* YAlP2 in P3m1: DFT (r2SCAN) (remark: doubtful) orientationally averaged effective hole mass (harmonic average) 1.228 m₀
* BaSbO₃ in R3̄: DFT (r2SCAN) orientationally averaged effective hole mass (harmonic average) 0.629 m₀, maximum phonon frequency at Γ (simulation cell) 606.5 cm-1
* BaSr₃C₈ in C2: DFT (LDA) (remark: doubtful: the cell isn't fully relaxed) orientationally averaged effective hole mass (harmonic average) 3.663 m₀, excess enthalpy over a mechanical mixture of C2/c BaC₂ and C2/c SrC₂ 5.985 meV per atom
* Sr₃VBiO₈ in R3m: hybrid DFT (HSE06) (remark: doubtful) orientationally averaged effective hole mass (harmonic average) 6.643 m₀